Calculated properties

ωB97M-V//ωB97X-D3(BJ) run on pre-reaction complex of the gas-phase ligand exchange MoI4 + BCl3 → MoClI3 + BCl2I, triplet electronic state (remark: not checked against measurements) finished: enthalpy at 298 K relative to the separated reactants = -12.3 kJ/mol
ωB97M-V/SMD//B3LYP-D4 run on the third intermediate in the aqueous cleavage of the Si-O bond of Si(OSiH3)F2-OSiH3 (a cluster model of SiO2) by F⁻, 2 further explicit waters, etchant at 1 mol/L, associative path; at this point: adduct finished: Si-O Wiberg bond order (bond to the leaving group) = 0.34, intrinsic atomic orbital charge on the central Si = 1.93 e, intrinsic atomic orbital charge on the leaving O = -0.83 e